{"compound": "*MoCl5 → *MoCl4 + *Cl on NH*-precovered Mo(321), 10.8 NH* nm⁻²", "system": "in-plane cell area 1.11 nm²", "method": "RPBE//rev-vdW-DF2", "remark": "the layer rearranges into a higher form than its reference, and a lower one may exist; the saddle has no imaginary mode on a rigid slab", "barrier height from the adsorbed reactant to the transition state [eV]": 0.34}
{"compound": "chd* → cyclo[CH2CHCHCHCHCH]* + H* on Ru(0001) with 4.9 C2H5 nm⁻² preadsorbed", "system": "1.02 nm² cell, chd: 1,3-cyclohexadiene", "method": "optB88-vdW//rev-vdW-DF2", "remark": "the same calculation in rev-vdW-DF2 missed its lab check on clean surfaces' barriers; the layer has a lower arrangement that the search missed; the layer rearranges into a higher form than its reference, and a lower one may exist; the search may have missed a lower arrangement of the layer", "barrier height from the adsorbed reactant to the transition state [eV]": 0.43, "change in transition-state energy from the clean surface, with both energies relative to the gas [eV]": 1.80}
{"compound": "reaction Ir(Me-amd)(CO)2* → Ir(Me-amd)(CO)* + CO* on Ir(111) precovered with 5.6 NH per nm²", "system": "1.61 nm² cell, Me-amd: N,N'-dimethylacetamidinate", "method": "RPBE//rev-vdW-DF2", "remark": "the layer has a lower arrangement that the search missed; the saddle has no imaginary mode on a rigid slab; the layer rearranges into a higher form than its reference, and a lower one may exist; the search may have missed a lower arrangement of the layer; the reactant is unbound in this method, so this means little", "barrier height from the adsorbed reactant to the transition state [eV]": 0.52}
{"compound": "the reaction Al(C2H5)Cl2* → Al(C2H5)Cl* + Cl* on Al-terminated NiAl(100)", "method": "rev-vdW-DF2", "remark": "this method missed its lab check", "barrier height from the adsorbed reactant to the transition state [eV]": 0.23, "E_TS relative to the gas-phase reactant [eV]": -2.38}
{"compound": "the reaction RuF4* → RuF3* + F* on Al-terminated RuAl(100) precovered with 7.4 C per nm²", "system": "1.07 nm² cell", "method": "r2SCAN+rVV10//rev-vdW-DF2", "remark": "the same calculation in rev-vdW-DF2 missed its lab check on clean surfaces' barriers; the surface itself rearranges; the layer rearranges into a lower form than its reference; the layer has a lower arrangement that the search missed; counts from the reactant's rearranged layer; the search may have missed a lower arrangement of the layer; further bonds break past the saddle", "barrier height from the adsorbed reactant to the transition state [eV]": 0.44}
{"compound": "C6H6* → cyclo[CCHCHCHCHCH]* + H* on the Rh(100) surface", "method": "optB88-vdW//rev-vdW-DF2", "remark": "the same calculation in rev-vdW-DF2 missed its lab check", "barrier height from the adsorbed reactant to the transition state [eV]": 1.46, "E_TS relative to the gas-phase reactant [eV]": -1.30}
{"compound": "SiH2I2* → SiHI2* + H* step on Si-terminated CoSi2(111) at a CO precoverage of 3.6 nm⁻²", "system": "in-plane cell area 1.12 nm²", "method": "RPBE//rev-vdW-DF2", "remark": "the reactant is unbound in this method, so this means little", "barrier height from the adsorbed reactant to the transition state [eV]": 0.71}
{"compound": "NH2* → NH* + H* on Al/Cu-terminated θ-CuAl2(101)", "method": "r2SCAN+rVV10//rev-vdW-DF2", "remark": "the same calculation in rev-vdW-DF2 missed its lab check", "barrier height from the adsorbed reactant to the transition state [eV]": 1.61}